compound, symmetry, system, method, remark, result
CaBi2PdO6, R3, holes, r2SCAN + SOC, "The undoped crystal's own electrons and holes change the coefficient by 10 μV/K or more up to 10¹⁸ per cm³ at 900 K, and the second set's often at heavier doping and lower temperature too. Those values hang on the gap, and on giving electrons and holes the same relaxation time. r2SCAN usually makes a gap too narrow. HSE06 gives these bands a gap of 2.23 eV", Seebeck coefficient at 900 K and a carrier concentration of 1e+18 cm⁻³ 633 μV K⁻¹; Seebeck coefficient at 900 K and a carrier concentration of 1e+19 cm⁻³ 592 μV K⁻¹; Seebeck coefficient at 900 K and a carrier concentration of 1e+20 cm⁻³ 397 μV K⁻¹; Seebeck coefficient at 900 K and a carrier concentration of 1e+21 cm⁻³ 210 μV K⁻¹
In₂CdGeN₄, I-42m, electrons in the conduction band, HSE06 + SOC, -, Seebeck coefficient at 900 K and a carrier concentration of 1e+18 cm⁻³ -367 μV K⁻¹; Seebeck coefficient at 900 K and a carrier concentration of 1e+19 cm⁻³ -184 μV K⁻¹; Seebeck coefficient at 900 K and a carrier concentration of 1e+20 cm⁻³ -64 μV K⁻¹
CdAs2, I4122, electrons, r2SCAN + SOC, "The undoped crystal's own electrons and holes change the coefficient by 10 μV/K or more up to 10¹⁸ per cm³ at 900 K, and the second set's often at heavier doping and lower temperature too. Those values hang on the gap, and on giving electrons and holes the same relaxation time. r2SCAN usually makes a gap too narrow. HSE06 gives these bands a gap of 0.93 eV", Seebeck coefficient at 900 K and a carrier concentration of 1e+18 cm⁻³ -337 μV K⁻¹; Seebeck coefficient at 900 K and a carrier concentration of 1e+19 cm⁻³ -320 μV K⁻¹; Seebeck coefficient at 900 K and a carrier concentration of 1e+20 cm⁻³ -150 μV K⁻¹
In₃TlF₁₀, Pmma, holes in the valence band, r2SCAN + SOC, "The holes are so heavy that they may hop rather than move in bands, which the calculation assumes", Seebeck coefficient at 900 K and a carrier concentration of 1e+18 cm⁻³ 818 μV K⁻¹; Seebeck coefficient at 900 K and a carrier concentration of 1e+19 cm⁻³ 620 μV K⁻¹; Seebeck coefficient at 900 K and a carrier concentration of 1e+20 cm⁻³ 421 μV K⁻¹; Seebeck coefficient at 900 K and a carrier concentration of 1e+21 cm⁻³ 218 μV K⁻¹
K2ZnBr4, P21, electrons, HSE06 + SOC, -, Seebeck coefficient at 900 K and a carrier concentration of 1e+18 cm⁻³ -512 μV K⁻¹; Seebeck coefficient at 900 K and a carrier concentration of 1e+19 cm⁻³ -316 μV K⁻¹; Seebeck coefficient at 900 K and a carrier concentration of 1e+20 cm⁻³ -139 μV K⁻¹
SrO2, I4/mmm, holes, HSE06 + SOC, -, Seebeck coefficient at 900 K and a carrier concentration of 1e+18 cm⁻³ 867 μV K⁻¹; Seebeck coefficient at 900 K and a carrier concentration of 1e+19 cm⁻³ 669 μV K⁻¹; Seebeck coefficient at 900 K and a carrier concentration of 1e+20 cm⁻³ 471 μV K⁻¹; Seebeck coefficient at 900 K and a carrier concentration of 1e+21 cm⁻³ 278 μV K⁻¹
Ag5InF8, C2/m, holes, r2SCAN + SOC, "The undoped crystal's own electrons and holes change the coefficient by 10 μV/K or more up to 10¹⁸ per cm³ at 600 K and up to 10²⁰ at 900 K, and the second set's often at heavier doping and lower temperature too. Those values, of which some even have their sign reversed, hang on the gap, and on giving electrons and holes the same relaxation time. r2SCAN usually makes a gap too narrow. HSE06 gives these bands a gap of 2.23 eV; The holes are so heavy that they may hop rather than move in bands, which the calculation assumes", Seebeck coefficient at 900 K and a carrier concentration of 1e+18 cm⁻³ -451 μV K⁻¹; Seebeck coefficient at 900 K and a carrier concentration of 1e+19 cm⁻³ -278 μV K⁻¹; Seebeck coefficient at 900 K and a carrier concentration of 1e+20 cm⁻³ 425 μV K⁻¹; Seebeck coefficient at 900 K and a carrier concentration of 1e+21 cm⁻³ 268 μV K⁻¹
ilmenite-type lithium metaarsenate, -, electrons in the conduction band, r2SCAN + SOC, -, Seebeck coefficient at 900 K and a carrier concentration of 1e+18 cm⁻³ -566 μV K⁻¹; Seebeck coefficient at 900 K and a carrier concentration of 1e+19 cm⁻³ -369 μV K⁻¹; Seebeck coefficient at 900 K and a carrier concentration of 1e+20 cm⁻³ -183 μV K⁻¹; Seebeck coefficient at 900 K and a carrier concentration of 1e+21 cm⁻³ -57 μV K⁻¹
Ti3O5(SeO3), P1, electrons, HSE06 + SOC, -, Seebeck coefficient at 900 K and a carrier concentration of 1e+18 cm⁻³ -750 μV K⁻¹; Seebeck coefficient at 900 K and a carrier concentration of 1e+19 cm⁻³ -552 μV K⁻¹; Seebeck coefficient at 900 K and a carrier concentration of 1e+20 cm⁻³ -355 μV K⁻¹; Seebeck coefficient at 900 K and a carrier concentration of 1e+21 cm⁻³ -168 μV K⁻¹
indium(III) selenide, Imm2, holes in the valence band, HSE06 + SOC, -, Seebeck coefficient at 900 K and a carrier concentration of 1e+18 cm⁻³ 666 μV K⁻¹; Seebeck coefficient at 900 K and a carrier concentration of 1e+19 cm⁻³ 478 μV K⁻¹; Seebeck coefficient at 900 K and a carrier concentration of 1e+20 cm⁻³ 281 μV K⁻¹; Seebeck coefficient at 900 K and a carrier concentration of 1e+21 cm⁻³ 95 μV K⁻¹
BiCdSe2I, C2/m, electrons, HSE06 + SOC, -, Seebeck coefficient at 900 K and a carrier concentration of 1e+18 cm⁻³ -638 μV K⁻¹; Seebeck coefficient at 900 K and a carrier concentration of 1e+19 cm⁻³ -440 μV K⁻¹; Seebeck coefficient at 900 K and a carrier concentration of 1e+20 cm⁻³ -243 μV K⁻¹; Seebeck coefficient at 900 K and a carrier concentration of 1e+21 cm⁻³ -49 μV K⁻¹
PdCdF₆, R-3, holes in the valence band, r2SCAN + SOC, "The holes are so heavy that they may hop rather than move in bands, which the calculation assumes", Seebeck coefficient at 900 K and a carrier concentration of 1e+18 cm⁻³ 860 μV K⁻¹; Seebeck coefficient at 900 K and a carrier concentration of 1e+19 cm⁻³ 661 μV K⁻¹; Seebeck coefficient at 900 K and a carrier concentration of 1e+20 cm⁻³ 463 μV K⁻¹; Seebeck coefficient at 900 K and a carrier concentration of 1e+21 cm⁻³ 264 μV K⁻¹